Formula	Symmetry	System	Theory	Remark	Result
HfPdAgAl	F-43m, #216	germanium-for-aluminum substitution (Ge_{Al}), substitution level 1/8	vdW-DF2	-	density of states N(E) averaged over approximately E_F ± 0.4 eV 0.379 states/eV per atom
Nb5Al3	-	(101) slab, ca. 11 Å thick	HSE06 hybrid DFT	-	calculated bandgap 0.00 eV
V3Pd4	Cmmm	Pt substituting for Pd (15-fold site), 1 in 16	HSE06 hybrid DFT	-	density of states N(E) averaged over approximately E_F ± 0.4 eV 0.684 states/eV per atom
InBi2Te4	R-3m, #166	neutral tellurium vacancy (V_{Te}) (3-fold site), 28-atom host supercell, chemical potentials taken from the elemental phases	MACE-MPA-0 (machine-learned potential)	doubtful: it includes the strain energy of another functional's geometry	E_f 1.29 eV
V4Fe5Al	P4/mmm	(110) surface, 6.0 Å film	r2SCAN+rVV10	doubtful	calculated bandgap 0.00 eV
PdNi5	P-6m2	(11-20) surface, 7.6 Å film	r2SCAN meta-GGA	-	surface energy 1.91 J m-2
ZrSnS3Se	Pmn2_1, #31	2D form, 2 ML	HISS+SOC	-	calculated bandgap 1.09 eV
CaMg3Zn	P2_1/m, #11	-	HSEsol	-	density of states N(E) averaged over approximately E_F ± 0.2 eV 0.425 states/eV per atom
chalcopyrite CuInSe2	I-42d	Pt substituting for In, 1 in 8	HSE06 hybrid DFT	doubtful: the cell isn't fully relaxed	calculated gap between the highest occupied and lowest unoccupied levels 0.000 eV
TaW6	I4/mmm	(100) surface, 6.3 Å film	DFT (PBEsol)	-	surface energy 4.27 J m-2
FrLuS2(11-20) surface	R-3m, #166	6.0 Å thick layer	mTASK	-	ionization energy 3.65 eV
SrCaNiZn(11-20) surface	R3m, #160	6.3 Å thick layer	HISS	doubtful: it includes the strain energy of another functional's geometry	surface energy 0.68 J m-2
Hf2As	P4/nmm	-	DFT (PBEsol)	-	V/N 18.6 Å^3/atom
HoOF	R-3m, #166	-	PBEsol+SOC	-	calculated bandgap 0.51 eV
Nb2RuTe4(110) surface	C2/m, #12	10.6 Å thick layer	HSE06 hybrid DFT	doubtful	calculated lowest direct band-gap energy E_dir 0.452 eV
Ni4Zn(110) surface	I4/m, #87	7.8 Å thick layer	MACE-MPA-0 (machine-learned potential)	-	surface energy 2.74 J m-2
YGaCl4	C2/m	-	DFT-LDA	-	V/N 26.0 Å^3/atom
Mg4SnSb	P4/mmm, #123	neutral interstitial carbon (C_{i}), 48-atom host supercell, chemical potentials taken from the elemental phases	MACE-MPA-0 (machine-learned potential)	-	E_f 1.68 eV
HgSb2	I41/amd	(110) surface, 8.2 Å film	HSE12s	doubtful: it includes the strain energy of another functional's geometry	surface energy -0.03 J m-2
PdZnF6(11-20) surface	R-3, #148	12.5 Å thick layer	DFT-LDA	-	electron affinity χ 8.07 eV
Bi2O2Te	I4/mmm	Cu substituting for Bi, 1 in 10	DFT (PBEsol)	-	unit-cell parameter a 3.921 angstrom; length of lattice vector c 12.89 angstrom; average bond length at the dopant site (4 nearest neighbors) 1.944 angstrom; relative change in mean atomic volume -0.192 %
Fe3Al2Si(10-10) surface	P6_3/mmc, #194	4.1 Å thick layer	r2SCAN+rVV10	-	work function 4.51 eV
Mo4Cr3	P6/mmm, #191	neutral molybdenum vacancy (V_{Mo}) (15-fold site), 28-atom simulation cell, Cr-rich chemical potentials	HSE06 hybrid DFT	doubtful: it includes the strain energy of another functional's geometry	E_f 5.06 eV
Sc5Te2	Cmcm, #63	neutral tellurium vacancy (V_{Te}) (site 1 of 2), 28-atom simulation cell, Sc-rich chemical potentials	DFT (PBEsol)	doubtful: it relaxed to a cell whose proportions differ from the given one's by over 8%	E_f 1.43 eV
RuTlOCl4	-	neutral thallium vacancy (V_{Tl}) in a sheet, 28-atom simulation cell	HSE06 hybrid DFT	-	work function 7.21 eV
Y2CuO4(110) surface	Cmce, #64	9.8 Å thick layer	r2SCAN meta-GGA	-	electron affinity χ 4.35 eV
ordered Ga0.75Al0.25N(11-20) surface	R3m, #160	6.3 Å thick layer	r2SCAN meta-GGA	-	electron affinity χ 3.73 eV
ordered Ta1.25Nb0.75C	Cm, #8	neutral niobium vacancy (V_{Nb}) (site 1 of 3), 36-atom simulation cell	DFT (PBEsol)	-	density of states N(E) averaged over approximately E_F ± 0.4 eV 0.439 states/eV per atom
ordered Mg0.5Zn0.5O	P-4m2, #115	neutral magnesium vacancy (V_{Mg}), 32-atom simulation cell	DFT (PBEsol)	-	total spin moment per cell 2 μ_B; maximum site-projected spin moment 0.407 μ_B
TiTa2Mo6	P-31m, #162	manganese-for-molybdenum substitution (Mn_{Mo}), substitution level 1/18	r2SCAN+rVV10	-	density of states N(E) averaged over approximately E_F ± 0.4 eV 0.641 states/eV per atom
Ru(11-20) surface	R-3m, #166	6.7 Å thick layer	WC	doubtful: it includes the strain energy of another functional's geometry	surface energy 3.57 J m-2
Hf6MoAl	C2/m, #12	neutral hafnium on the aluminum site (Hf_{Al}), 32-atom simulation cell	HSE06 hybrid DFT	-	density of states N(E) averaged over approximately E_F ± 0.4 eV 0.778 states/eV per atom